- monoclinic ZrO<sub>2</sub> [P2<sub>1</sub>/c, No. 14], Ru incorporated on the Zr sublattice, charge -3, spin 1/2, about C1 symmetry, nucleus: Zr with 7 O at 1.98 to 2.30 Å, 3.65 Å from the atom with the most spin: DD-PBE0 on HSE06 geometries (remark: hardly checked against measurements for such a metal; this charge is never the stable one; the isotropic part is numerically unsure by about 3 MHz; the isotropic part lacks core polarization) ⁹¹Zr isotropic hyperfine coupling constant 2.69 MHz
- HfZrO<sub>4</sub> [Pc, No. 7], defect pair of Al incorporated on the Hf sublattice and Si incorporated on the Hf sublattice, polar orthorhombic phase, Hf and Zr in alternate (001) planes, charge 0, spin 1/2, about C1 symmetry, nucleus: Zr with 7 O at 2.05 to 2.32 Å, 3.44 Å from the atom with the most spin: PBEsol on HSE06 geometries (remark: a lower, rearranged state exists; the isotropic part is numerically unsure by about 3 MHz; the isotropic part lacks core polarization) ⁹¹Zr isotropic hyperfine coupling constant 3.69 MHz